{"formula": "Bi₂SSeTe", "sg": "R3m, no. 160", "case": "atomically thin sheet, thickness 1 layer", "xc": "PET-OMat-S+D3(BJ) (machine-learned potential)", "E_f [eV atom⁻¹]": -0.32}